{"formula": "Au2 Ni1 Pd4 Pt1", "sg": "I4/mmm", "xc": "PBEsol", "density of states within about 0.2 eV of the Fermi level [states/eV per atom]": 1.422, "spin polarisation near the Fermi level [%]": -33.61, "largest spin moment on one atom [μB]": 0.764}
{"formula": "Cd1 Hg2 Te3", "sg": "P-3m1", "xc": "WC", "density of states within about 0.2 eV of the Fermi level [states/eV per atom]": 0.528}
{"formula": "Al5 Ru1 Ti4", "sg": "P4/mmm", "xc": "PBEsol", "density of states within about 0.2 eV of the Fermi level [states/eV per atom]": 0.845}
{"formula": "Ag1 Er1 In1", "sg": "P-62m", "xc": "PBEsol", "density of states within about 0.2 eV of the Fermi level [states/eV per atom]": 2.794, "spin polarisation near the Fermi level [%]": -74.97, "largest spin moment on one atom [μB]": 2.490}